DFT results

tetragonal Ti2PtIn (P4/mmm, No. 123); r2SCAN; optical absorption per unit volume of a small spherical particle in water between 400 and 700 nm: 17 μm²/μm³; optical absorption per unit volume of a small spherical particle in water between 700 and 1350 nm: 6.4 μm²/μm³
tetragonal YIrP (I41md, No. 109); r2SCAN; optical absorption per unit volume of a small spherical particle in water between 400 and 700 nm: 19 μm²/μm³; optical absorption per unit volume of a small spherical particle in water between 700 and 1350 nm: 7.2 μm²/μm³
orthorhombic HfNb3B4 (Pmm2, No. 25); r2SCAN; optical absorption per unit volume of a small spherical particle in water between 400 and 700 nm: 13 μm²/μm³; optical absorption per unit volume of a small spherical particle in water between 700 and 1350 nm: 4.5 μm²/μm³
rhombohedral Au2BiSb (R-3m, No. 166); r2SCAN+rVV10; optical absorption per unit volume of a small spherical particle in water between 400 and 700 nm: 6.7 μm²/μm³; optical absorption per unit volume of a small spherical particle in water between 700 and 1350 nm: 2.0 μm²/μm³
tetragonal Hf3TaZn2 (P4/mmm, No. 123); r2SCAN; optical absorption per unit volume of a small spherical particle in water between 400 and 700 nm: 13 μm²/μm³; optical absorption per unit volume of a small spherical particle in water between 700 and 1350 nm: 5.4 μm²/μm³
tetragonal CaY2In9 (P4/mmm, No. 123); r2SCAN; optical absorption per unit volume of a small spherical particle in water between 400 and 700 nm: 13 μm²/μm³; optical absorption per unit volume of a small spherical particle in water between 700 and 1350 nm: 2.9 μm²/μm³
tetragonal Er2Mg2Ru (I4/mmm, No. 139); r2SCAN; optical absorption per unit volume of a small spherical particle in water between 400 and 700 nm: 18 μm²/μm³; optical absorption per unit volume of a small spherical particle in water between 700 and 1350 nm: 5.0 μm²/μm³
tetragonal Ni4FeS4 (I-42m, No. 121); r2SCAN; optical absorption per unit volume of a small spherical particle in water between 400 and 700 nm: 31 μm²/μm³; optical absorption per unit volume of a small spherical particle in water between 700 and 1350 nm: 6.4 μm²/μm³
cubic IrBe5 (F-43m, No. 216); r2SCAN; optical absorption per unit volume of a small spherical particle in water between 400 and 700 nm: 16 μm²/μm³; optical absorption per unit volume of a small spherical particle in water between 700 and 1350 nm: 12 μm²/μm³
tetragonal MgIr2Sn (P4/mmm, No. 123); r2SCAN; optical absorption per unit volume of a small spherical particle in water between 400 and 700 nm: 17 μm²/μm³; optical absorption per unit volume of a small spherical particle in water between 700 and 1350 nm: 7.1 μm²/μm³
tetragonal SrRhPtGe2 (I-4m2, No. 119); r2SCAN; optical absorption per unit volume of a small spherical particle in water between 400 and 700 nm: 19 μm²/μm³; optical absorption per unit volume of a small spherical particle in water between 700 and 1350 nm: 7.3 μm²/μm³
YPd6Zn (P4/mmm); r2SCAN; optical absorption per unit volume of a small spherical particle in water between 400 and 700 nm: 13 μm²/μm³; optical absorption per unit volume of a small spherical particle in water between 700 and 1350 nm: 6.4 μm²/μm³
trigonal Zr2Ni3AgAl2 (P3m1, No. 156); r2SCAN; optical absorption per unit volume of a small spherical particle in water between 400 and 700 nm: 11 μm²/μm³; optical absorption per unit volume of a small spherical particle in water between 700 and 1350 nm: 7.0 μm²/μm³
monoclinic SrPdAg3 (P21/m, No. 11); r2SCAN; optical absorption per unit volume of a small spherical particle in water between 400 and 700 nm: 31 μm²/μm³; optical absorption per unit volume of a small spherical particle in water between 700 and 1350 nm: 4.9 μm²/μm³
tetragonal Pd5AgS (P4/mmm, No. 123); r2SCAN; optical absorption per unit volume of a small spherical particle in water between 400 and 700 nm: 17 μm²/μm³; optical absorption per unit volume of a small spherical particle in water between 700 and 1350 nm: 4.7 μm²/μm³
tetragonal MnCoGe (P4/nmm, No. 129); r2SCAN; optical absorption per unit volume of a small spherical particle in water between 400 and 700 nm: 14 μm²/μm³; optical absorption per unit volume of a small spherical particle in water between 700 and 1350 nm: 3.7 μm²/μm³